Computed values

Within r2SCAN, Li2Ca6Zn [Fmmm] is found to have a density of 1.76 g/cc, a formation energy with respect to competing phases of 24 meV/atom, an energy of cohesion of 1.95 eV per atom and a DOS at E<sub>F</sub> of 0.99 per eV per atom. the copper mercury aluminum sulfide CuHg<sub>2</sub>AlS<sub>4</sub> [I-4] (temperature: 300, mass of: Hg, mass: 65.0) was studied in Boltzmann equation in r2SCAN, with Hg's mass set to 65, where its κ<sub>l</sub>,avg (300 K, BTE, r2SCAN, mass of one element modified) equals 1.72 W/m-K, its phonon thermal conductivity κ<sub>ph</sub> in the highest-κ direction at 300 K, from the Boltzmann equation with r2SCAN and a modified mass for one element equals 1.87 W/m-K, its minimum over directions of the lattice thermal conductivity κ<sub>l</sub> at 300 K from r2SCAN Boltzmann transport with mass substitution on one element equals 1.64 W/m-K, its ratio of maximum to minimum directional lattice thermal conductivity at 300 K from the Boltzmann transport equation with r2SCAN and an altered atomic mass for one element equals 1.14, its κ<sub>lat</sub> (avg., isotopically pure, 300 K, r2SCAN-BTE, mass of one element modified) equals 1.72 W/m-K and its average phonon linewidth-to-frequency ratio at 300 K from the r2SCAN Boltzmann transport equation with the mass of one element modified equals 5.19 %.